First-principles data

When a neutral lanthanum vacancy (VLa) (next to 3 As, 3 Ge and 8 La) in La₁₀Ge₃As₃ (space group P31m, no. 157) (48-atom supercell) is calculated with DFT-LDA, the electronic DOS in a window of about ±0.4 eV centered on the Fermi energy is 0.939 states/eV per atom. We ran r2SCAN meta-GGA on Ti2CoIr3 (space group R-3m) and found that its electronic DOS in a window of about ±0.4 eV centered on the Fermi energy is 1.251 states/eV per atom. When a neutral cadmium vacancy (VCd) (site 2 of 3) in Cd₃Zn₃Se₅Te (space group Cm, no. 8) (36-atom simulation cell, with respect to the elemental phases) is calculated with HSE06 hybrid DFT (remark: doubtful: it includes the strain energy of another functional's geometry), the formation energy E_f is 4.01 eV. We ran r2SCAN meta-GGA on Bi₂IBr₅ (space group P1, no. 1) (remark: doubtful) and found that its reciprocal of the direction-averaged inverse hole effective mass is 1.567 m_e. We ran DFT (PBEsol) on a neutral scandium self-interstitial (Scᵢ) in LaY₂ScP₄ (space group P2/m, no. 10) (32-atom simulation cell, with respect to the elemental phases) and found that its formation energy E_f is 1.67 eV. When the (100) face of AgTlI₂ (space group I4/mcm, no. 140) (8.2-Å-thick slab) is calculated with HSE06 hybrid DFT, the E_vac − E_CBM is 4.03 eV. We ran DFT (PBEsol) on SnSi₃CGe₃ (space group Pmm2, no. 25) and found that its electronic DOS in a window of about ±0.4 eV centered on the Fermi energy is 0.201 states/eV per atom. We ran r2SCAN meta-GGA on a silicon-on-phosphorus substitution (SiP) (site 2 of 2) in Hg₂Ge₂P₃As (space group C2, no. 5) (1-in-12 replacement) and found that its ΔE_sub is 0.99 eV. We ran HSE06 hybrid DFT on a (001)-oriented film of HfAg (~13 Å thick, outermost Hf replaced by Ti) and found that its calculated energy gap is 0.00 eV. We ran PBEsol+D3 on the (010) surface of Ag2TeS3 (space group Cc) (5.7 Å film) (remark: doubtful: it includes the strain energy of another functional's geometry) and found that its E_surf is 0.47 J/m^2. We ran LDA+U on KSmS2 (space group R-3m) and found that its electronic DOS in a window of about ±0.2 eV centered on the Fermi energy is 1.048 states/eV per atom, its Fermi-surface average of vF is 1.267 10⁵ m/s, its spin polarisation near the Fermi level is 79.29 % and its maximum site-projected spin moment is 5.259 μ_B. When the (100) surface of matlockite-type BaFI (space group P4/nmm) (6.9 Å film) is calculated with HSE06 hybrid DFT, the IP is 5.47 eV. When the (100) surface of FeCoPt2 (space group I4/mmm) (3.8 Å film) is calculated with DFT (PBEsol), the electron work function is 5.13 eV. We ran DFT (PBEsol) on the (001) surface of In2Te (space group C2/m) (6.2 Å film) and found that its electron work function is 3.74 eV. When the (100) surface of LaAgGa2Al (space group I-4m2) (4.3 Å film) is calculated with SG4, the electronic DOS in a window of about ±0.2 eV centered on the Fermi energy is 0.601 states/eV per atom. When neutral phosphorus on the copper site (PCu) in LaCu₄AsP₂ (space group P4/nmm, no. 129) (32-atom supercell) is calculated with r2SCAN meta-GGA, the electronic DOS in a window of about ±0.4 eV centered on the Fermi energy is 0.207 states/eV per atom.